[vdW-DF-cx] Pb3STeSe (space group C2/m, no. 12) (remark: doubtful): hole mass (harmonic mean over directions) = 0.110 m_e
[PBEsol+DMFT] TiPtSi2 (space group Pmn21, no. 31), (010) slab, thickness t = 11.1 Å: largest lasting moment of a d shell in the paramagnet = 0.337 μB, largest instantaneous moment of a d shell = 1.651 μB, mass enhancement of the quasiparticles = 1.187